First-principles data

w-aluminum nitride, point defect Ge$_{Al}$, charge 0, spin 1/2, about Cs symmetry, nucleus: Al with 4 N at 1.89 to 1.90 Å, 5.22 Å from the atom with the most spin, mean of 2 alike by DD-PBE0 on HSE06 geometries (remark: this charge is never the stable one) → ²⁷Al nuclear quadrupole coupling constant (NQCC) 1.85 MHz, spin density integrated over the atom's Voronoi cell 0.003 electrons
alpha-alumina, point defect Fe$_{Al}$, charge 0, spin 5/2, about C3 symmetry, nucleus: Al with 6 O at 1.85 to 1.97 Å, 2.82 Å from the atom with the most spin, mean of 3 alike by HSE06 → ²⁷Al nuclear quadrupole coupling constant (NQCC) 1.95 MHz, asymmetry of the EFG tensor 0.34, spin density integrated over the atom's Voronoi cell -0.001 electrons